Calculated properties

rhombohedral Ga3AlN3P [No. 160], ordered Cm structure with 50% unlike-atom pairs by RPA@r2SCAN → relative energy vs. R3m ordering 0.008 meV atom⁻¹
monoclinic Mo3WSe8 (molybdenum tungsten selenide) [No. 6] by mBEEF (remark: doubtful: it includes the strain energy of another functional's geometry) → relative energy vs. R3m ordering 0.834 meV atom⁻¹
ZrPtNi3Pd [Cc] by HSE06 (remark: doubtful: it includes the strain energy of another functional's geometry) → relative energy vs. R3m ordering -2.590 meV atom⁻¹
PbGe3Te4 [Cm] by LDA (remark: doubtful: it includes the strain energy of another functional's geometry) → relative energy vs. R3m ordering -25.75 meV atom⁻¹
Rb4BeAsP [P1] by r2SCAN → relative energy vs. R3m ordering 0.207 meV atom⁻¹
monoclinic intermetallic Au2InSn [No. 6], ordered Pm structure with 100% unlike-atom pairs by LDA (remark: doubtful: it includes the strain energy of another functional's geometry) → relative energy vs. R3m ordering 13.11 meV atom⁻¹
Mg2CdZnS4 [P1] by r2SCAN0 (remark: doubtful: it includes the strain energy of another functional's geometry) → relative energy vs. R3m ordering -10.47 meV atom⁻¹
monoclinic Rb3TaSeTe3 [No. 8], ordered Cm structure with 53% unlike-atom pairs by PET-OMat-S (machine-learned potential) (remark: doubtful: a label or description may not fit the structure that was computed) → relative energy vs. R3m ordering -2.576 meV atom⁻¹